formula & method & remark & distance to the nearest As atom (at its lowest site) [Å] & height above the clean surface's outermost atom (at its lowest site) [Å] & Bader charge (at its lowest site) [e] & magnitude of its Hirshfeld spin moment (at its lowest site) [μB] \\
\hline
a single Ti adatom on bare InAs(110) & r2SCAN+rVV10 & the adatom is metastable, as it's lower once it enters or rearranges the surface; it lies within the top layers, so is no ordinary adatom; functionals disagree on its spin & 2.61 & -0.13 & 1.15 & 1.54 \\